{"compound": "tetragonal CaPt3Ga4", "space_group": "P4/mmm", "system": "on the lattice of SrPt3Ga4", "method": "N12", "density of states within about 0.2 eV of the Fermi level [states/eV per atom]": 0.425}
{"compound": "Sc2HfN", "space_group": "Immm", "method": "DFT-PBEsol", "density of states within about 0.2 eV of the Fermi level [states/eV per atom]": 0.819, "mean Fermi velocity [10⁵ m/s]": 2.808, "shear modulus (Hill average) [GPa]": 39.21, "Young's modulus (Hill average) [GPa]": 104.8, "Drude plasma energy (mean over directions) [eV]": 3.526, "resistivity times mean free path, ρλ (mean over directions) [10⁻¹⁶ Ω m²]": 13.47}